DFT results

| formula | symmetry | system | method | remark | result |
|---|---|---|---|---|---|
| otherwise bare amorphous InGaZnO4 slab carrying 1.7 adsorbed HBr per nm² | - | in-plane supercell area: 1.16 nm2 | RPBE//r2SCAN+rVV10 | a rebuilt layer, which a real surface needn't reach; one patch of a glass that a learned potential made | ΔE_vac vs. the unmodified surface (referenced to the potential deep in the slab) 0.17 eV |
| bare Rh(111) | - | F atom (bonded to C; one of 6 alike) of intact adsorbed hexafluoroacetylacetone (enol), coverage 1.01 per nm² | r2SCAN ΔSCF on r2SCAN+rVV10 geometries | not checked against measurements | core-level F 1s binding-energy shift (relative to F bonded to C in gaseous Hhfac, 1.32 Å from its heavy neighbour, after adding the adsorbate-free surface's work function) -2.30 eV; initial-state part of the F 1s shift (relative to F bonded to C in gaseous Hhfac, 1.32 Å from its heavy neighbour, after adding the adsorbate-free surface's work function) -0.25 eV; final-state (screening) part of the F 1s shift (relative to F bonded to C in gaseous Hhfac, 1.32 Å from its heavy neighbour, after adding the adsorbate-free surface's work function) -2.05 eV |
| hydroxylated wurtzite ZnO(0001), with 5.6 bridging OH per nm², after replacing 5.5 OH per nm² by Br | - | 1.08 nm² cell | r2SCAN+rVV10 | the polar slab has an unscreened field | ΔE_vac vs. the unmodified surface (referenced to the potential deep in the slab) 2.97 eV |
| scission by HF(aq) with HCl(aq) of the Si–N bond in the Si(NH2)3-NH2 cluster model of SiN_x | - | with 3 extra water molecules treated explicitly, 1 mol L⁻¹ preassembled etchant, via an associative pathway | ωB97M-V/SMD//B3LYP-D4 | this method missed its lab check | relative Gibbs energy of the pre-reactive complex (25 °C, separated reactants as zero) -44.7 kJ mol⁻¹; free energy of the Si–F bond-forming transition state TS1 relative to the isolated reactants at 25 °C -28.8 kJ mol⁻¹; free energy of intermediate 1 (adduct) at 25 °C with respect to the separated reactants -128.7 kJ mol⁻¹; ΔG(IM2) relative to isolated reactants (adduct, T = 25 °C) -128.2 kJ mol⁻¹; ΔG(isolated reactants → transition state 2) for cleavage of the Si–N bond at 25 °C -87.5 kJ mol⁻¹; product-complex free energy at 25 °C, referenced to the free reactants -161.4 kJ mol⁻¹ |
| amorphous indium gallium zinc oxide with an atomic ratio of In:Ga:Zn = 2:1:3 | - | In atom (bonded to 5 O; to 6 O without the defect; 3.70 Å from the defect) at interstitial H (charge +1; as a hydroxyl; nearest metals Zn at 2.3 Å, Zn at 2.4 Å, Ga at 2.5 Å, In at 2.9 Å and In at 2.9 Å) | r2SCAN | such values missed their lab check, which had only other elements; a learned potential made the glass | indium-115 quadrupolar coupling C_Q 232 MHz; electric field gradient asymmetry parameter 0.74 |
| Si | No. 227 | ordered alloy with B substituting for 1 of 8 Si atoms, cell formula Si7B, SG P-43m, charge 0, tensile axis [111], other σij = 0 | PBEsol | - | Cauchy stress at 1% tensile strain 1.30 GPa; Cauchy stress at 2.5% tensile strain 3.29 GPa; Cauchy stress at 5% tensile strain 6.45 GPa; Cauchy stress at 7.5% tensile strain 10.5 GPa; Cauchy stress at 10% tensile strain 14.4 GPa; Cauchy stress at 12.5% tensile strain 17.9 GPa |
| amorphous Si3N4 with 4.3 NH2 and 4.3 NH per nm² | - | reaction N-H* + MoCl5 → N-MoCl4* + HCl at a full inhibitor layer of octylphosphonic acid (bound by OctPO3H2 + NH2* → PC8H18O3* + NH3; 4.3 per nm²), 1.16 nm² cell, gas at 10 Pa | transition-state theory on r2SCAN+rVV10 | not checked against measurements; from a constrained structure, not a true saddle; its edge-sharing tetrahedra may be unusually reactive; one patch of a glass that a learned potential made; other bonds change too; the final products' energy is unknown; the slab has a lower form; with estimated vibrations | common logarithm of the net per-site reaction rate in s⁻¹ at 250 °C, competition from other reactions ignored -42.1; common logarithm of the net per-site reaction rate in s⁻¹ at 400 °C, competition from other reactions ignored -33.2; common logarithm of the net per-site reaction rate in s⁻¹ at 550 °C, competition from other reactions ignored -27.5 |
| non-crystalline HfO2 with 6.7 surface OH groups per square nanometer | - | reaction O-H* + Hf(NEtMe)4 → O-Hf(NEtMe)3* + HNEtMe (Hf(NEtMe)4 = tetrakis(ethylmethylamido)hafnium) at a full inhibitor layer of trimethoxy(propyl)silane (bound by Si(nPr)(OMe)3 + H* → SiC5H13O2* + CH4O; 2.5 per nm²), lateral cell area 1.19 nm², under 10 Pa of gas | transition-state theory on rev-vdW-DF2//r2SCAN+rVV10 | not checked against measurements; from a constrained structure, not a true saddle; one patch of a glass that a learned potential made; with estimated vibrations | log10 of the rate constant from the adsorbed state in s⁻¹ at 250 °C -30.1 |
| t-phase ZrO2 (space group P42/nmc) with 12.5 cation% Ti | - | fully relaxed Zr28Ti4O64 supercell, one special quasi-random structure | LDA | not checked against measurements | ε∞ (mean) 5.74 |
| amorphous indium gallium zinc oxide with an atomic ratio of In:Ga:Zn = 10:1:1 | - | In atom (bonded to 6 O at 2.09 to 2.47 Å), defect-free, melt-quenched sample 2 | HSE06 on r2SCAN geometries | such values missed their lab check, which had only other elements; a learned potential made the glass | indium-115 quadrupolar coupling C_Q -190 MHz |
| gaseous Htriaz | - | name: 1,3-diisopropyltriazene | r2SCAN-D4//ωB97X-D3(BJ) | this method's mean absolute error is over its lab check's limit; more diffuse functions might bind the anion more; the ion is at best metastable | electron affinity E(optimized neutral) − E(optimized anion) -0.48 eV |
| amorphous HfO2 capacitor with TiN(001) electrodes and 5.2 excess O atoms per nm² | - | O atom (bonded to 3 Hf at 1.98 to 2.31 Å; 4.9 Å from the defect's centre; 4.4 Å into the amorphous HfO2 from the electrode's outer plane) at an O vacancy (4.2 Å into the amorphous HfO2 from the electrode's outer plane) in a stack | r2SCAN ΔSCF | atoms' shifts narrowly missed their lab check; one small model of the interface; the stack has a lower, rebuilt form; includes a wider rearrangement of the stack; the oxide's binding energies are probably too high | Fermi-level-referenced O 1s binding energy (calibrated with one measured line) 530.57 eV |
| NH2/OH/NH-terminated amorphous Si2N2O (1.7, 3.4 and 3.4 groups/nm², respectively) | - | reaction O-H* + MoO2Cl2 → O-MoO2Cl* + HCl at a full inhibitor layer of (dimethylamino)trimethylsilane (bound by SiMe3(NMe2) + H* → SiC3H9* + C2H7N; 2.5 per nm²), less one molecule per cell,, lateral cell area 1.18 nm², under 10 Pa of gas | transition-state theory on optB88-vdW//r2SCAN+rVV10 | not checked against measurements; its edge-sharing tetrahedra may be unusually reactive; one patch of a glass that a learned potential made; the slab has a lower form; with estimated vibrations | kB T² d ln k/dT for the reaction from the adsorbed state at 400 °C 0.47 eV; log10 of the rate constant from the adsorbed state in s⁻¹ at 400 °C 9.7; log10 of the reactive sticking probability at 400 °C -0.9 |
| decomposition of the HF adsorbate to F and H adatoms on silicon-terminated Mo5Si3(110) | - | - | harmonic transition-state theory on r2SCAN+rVV10//rev-vdW-DF2 | the same calculation in rev-vdW-DF2 missed its lab check on barriers | log10 of the forward rate coefficient in s⁻¹ at 200 °C 9.4; log10 of the forward rate coefficient in s⁻¹ at 300 °C 9.8; log10 of the forward rate coefficient in s⁻¹ at 400 °C 10.0; 300 °C reverse rate constant per site at unit coverages, log10(k/s⁻¹) -3.3; log10 of the reactive sticking probability at 300 °C -2.2 |
| Co + Se system (two neutral atoms in free space) | - | pair potential normalized to the Coulomb repulsion of the bare nuclei, lowest electronic state obtained | scalar-relativistic r2SCAN | not checked against measurements; r2SCAN's free Co atom has a configuration that isn't the lowest in CCSD(T) | screening function φ(0.9 Å) 0.0113; screening function φ(1 Å) 0.00746; screening function φ(1.1 Å) 0.00493; screening function φ(1.2 Å) 0.00326; screening function φ(1.3 Å) 0.00209; screening function φ(1.4 Å) 0.00124 |
| In-Ga-O in the amorphous phase (In:Ga at. ratio 3:1) | - | In atom (bonded to 5 O; 2.90 Å from the defect) at interstitial H (charge +1; as a hydroxyl; nearest metals In at 2.5 Å, In at 2.7 Å, In at 2.7 Å, In at 2.9 Å and In at 3.0 Å) | HSE06 on r2SCAN geometries | such values missed their lab check, which had only other elements; a learned potential made the glass; includes a lasting rearrangement of the glass | indium-115 quadrupolar coupling C_Q 259 MHz |